Computed values

1. Ir(111), with a quarter layer of O in fcc hollows (2×2), surface Ir atom (bonded to H, O and 9 Ir, and to B of the adsorbate; 1.0 Å below the adsorbate-free surface's top heavy atom; one of 2 alike) beside intact adsorbed BH3, coverage 0.98 per nm²: PBEsol ΔSCF on r2SCAN+rVV10 geometries (remark: its lab check passed, but had no case like this; at best metastable, as a reacted form is lower) Ir 4f7/2 core-electron binding energy (CEBE) from EF on a scale anchored to one measured line 61.13 eV, ΔEB(Ir 4f7/2) relative to the substrate line 0.32 eV